{"compound": "SnSSe", "space_group": "#12", "system": "2D form, 1 ML", "method": "PBE+D3(BJ)", "conduction band minimum below the vacuum level [eV]": 5.3}